Calculated properties

| Crystal | Space group | System | Functional | Remark | Result |
|---|---|---|---|---|---|
| FeSi-type ruthenium monosilicide | P2₁3, cubic | Sn_Si | DFT (r2SCAN) | - | Bader charge of the Sn atom (defect charge 0) 0.70 e |
| clean rutile SnO₂(110) surface | - | top Sn atom (originally bonded to 5 O) carrying 3 tfac (the surface has 3 H on its O atoms; tfac = trifluoroacetylacetonate), 1.29 nm² cell | r²SCAN+rVV10 | a state may be metastable; crowded by its periodic images; sensitive to the slab's thickness | Bader charge of the Sn atom 2.65 e; total Bader charge of the ligands -2.15 e; outward displacement of the Sn atom 1.83 Å; length of the Sn atom's shortest bond to the surface 2.03 Å; number of the Sn atom's remaining bonds to the surface 3 |
| diamond cubic Si | Fd-3m | Sn on Si's site | DFT (r2SCAN) | may be far off, from a poor partition | Bader charge of the Sn atom (defect charge 0) 0.15 e |
| SnF₄(001) slab | - | top Sn atom (originally bonded to 6 F) carrying 1 H (the surface has 1 F fewer), 1.65 nm² cell | r²SCAN+rVV10 | a state may be metastable | Bader charge of the Sn atom 2.50 e; outward displacement of the Sn atom 0.13 Å; length of the Sn atom's shortest bond to the surface 2.07 Å; number of the Sn atom's remaining bonds to the surface 4 |